DFT results

Formula; Symmetry; Method; Electronic DOS in a window of about ±0.4 eV centered on the Fermi energy [states/eV per atom]
Nb2AsP; Imm2; TPSS; 0.260
InGa2N2Sb; Cm; r²SCAN; 0.180